Simulation summary

crystal & space group & functional & E$_{f}$ [eV atom⁻¹] \\
\hline
ReAlB4 & P6/mmm & PBEsol & 0.04 \\
orthorhombic Zn$_{6}$Ni$_{3}$Rh$_{2}$Co & Immm & HSE06 & -0.27 \\